| compound | space group | functional | result |
|---|---|---|---|
| HfSnTi | P6₃/mmc | r2SCAN | reflectivity (450 nm) 50 %; reflectivity (550 nm) 48 %; reflectivity (633 nm) 49 %; reflectivity (650 nm) 49 % |
| Au₄La₂Zn₅ | Fmmm | r2SCAN | shear modulus G 36.0 GPa; Young's modulus 96.1 GPa; Poisson's ratio (μ) 0.33; D_calc 10.4 g/cm^3; bulk modulus (K) 96.6 GPa; universal anisotropy 0.10 |